{"formula": "zincblende GaAs", "sg": "#216", "case": "Pt_i, neutral point defects, number density 1·10²⁰ cm⁻³", "xc": "HSE06 (partly with r2SCAN force constants) + T-matrix and Boltzmann transport", "remark": "the same calculation in r2SCAN missed its lab check; rough, as an atom is too loosely held to be harmonic", "mean defect scattering rate of 0.5 THz phonons [ns⁻¹]": 0.49, "mean defect scattering rate of 1 THz phonons [ns⁻¹]": 27, "mean defect scattering rate of 1.5 THz phonons [ns⁻¹]": 38, "mean defect scattering rate of 2 THz phonons [ns⁻¹]": 66, "mean defect scattering rate of 3 THz phonons [ns⁻¹]": 94, "mean defect scattering rate of 4 THz phonons [ns⁻¹]": 57}
{"formula": "corundum-type Ga2O3", "case": "Si_i, +4 charge state, 1 × 10²⁰ defects per cm³, excluding phonon scattering by free carriers", "xc": "r2SCAN + T-matrix and Boltzmann transport", "remark": "this method missed its lab check on dopants that give free carriers; the defect's scattering is probably a little low", "mean defect scattering rate of 1.5 THz phonons [ns⁻¹]": 13, "mean defect scattering rate of 2 THz phonons [ns⁻¹]": 43, "mean defect scattering rate of 3 THz phonons [ns⁻¹]": 290, "mean defect scattering rate of 4 THz phonons [ns⁻¹]": 200, "mean defect scattering rate of 6 THz phonons [ns⁻¹]": 200, "mean defect scattering rate of 8 THz phonons [ns⁻¹]": 260}
{"formula": "Ga1 In1 O4 Zn1", "sg": "#160", "case": "Au_In, ordered host, 1×10²⁰ defects per cm³ in charge state +2, excluding free-carrier scattering", "xc": "HSE06 (partly with r2SCAN force constants) + T-matrix and Boltzmann transport", "remark": "the same calculation in r2SCAN missed its lab check on dopants that give free carriers; the defect's scattering is probably a little low; the change in the bonds probably reaches beyond the atoms calculated; the real, disordered material conducts heat much less well", "mean defect scattering rate of 0.5 THz phonons [ns⁻¹]": 0.037, "mean defect scattering rate of 1 THz phonons [ns⁻¹]": 0.57, "mean defect scattering rate of 1.5 THz phonons [ns⁻¹]": 3.2, "mean defect scattering rate of 2 THz phonons [ns⁻¹]": 12}
{"formula": "3C-SiC", "case": "P_i, +1 charge state, 1 × 10²⁰ defects per cm³, excluding phonon scattering by free carriers", "xc": "HSE06 (partly with r2SCAN force constants) + T-matrix and Boltzmann transport", "remark": "the same calculation in r2SCAN missed its lab check on dopants that give free carriers; the defect's scattering is probably a little low; from a small supercell, whose images affect the defect strongly", "mean defect scattering rate of 2 THz phonons [ns⁻¹]": 0.83, "mean defect scattering rate of 3 THz phonons [ns⁻¹]": 6.0, "mean defect scattering rate of 4 THz phonons [ns⁻¹]": 38, "mean defect scattering rate of 6 THz phonons [ns⁻¹]": 300, "mean defect scattering rate of 8 THz phonons [ns⁻¹]": 230, "mean defect scattering rate of 12 THz phonons [ns⁻¹]": 140}